DFT results

Cu5Pd6Mg (Immm, no. 71) was studied in DFT (r2SCAN), where its bare intraband plasma frequency ħω_p equals 5.45 eV, its smallest principal Drude plasma energy ħω_p equals 5.34 eV, its plasmonic quality factor −ε_1/ε_2 at 633 nm equals 0.43, its solar absorptance α_s (opaque) equals 37 %, its visible transmittance T_vis at a film thickness of 10 nm equals 25 % and its bandwidth of hyperbolic dispersion equals 0.00 eV.

RbAg2F7 (C2/c) was studied in r²SCAN shifted to the HSE06 gap, where its static index of refraction (electronic only) equals 1.73, its high-frequency dielectric constant equals 3.00, its real refractive index (589 nm) equals 1.81, its birefringence in the long-wavelength limit equals 0.298, its double refraction for 589 nm light equals 0.337 and its Abbe number V_d equals 11.

Within DFT (r2SCAN), V2Ru3Si (Cmmm) is found to have a C44 of 138 GPa, a C55 of 141 GPa and a C66 of 125 GPa.

Cr2VS4 (Cm) was studied in DFT (r2SCAN), where its Cr 3d orbital occupancy per atom equals 4.8, its normalized first moment of the occupied Cr 3d projected density of states about the VBM equals -2.98 eV, its V 3d orbital occupancy per atom equals 3.8, its normalized first moment of the occupied V 3d projected density of states about the VBM equals -1.58 eV, its S 3p orbital occupancy per atom equals 4.7 and its normalized first moment of the occupied S 3p projected density of states about the VBM equals -4.01 eV.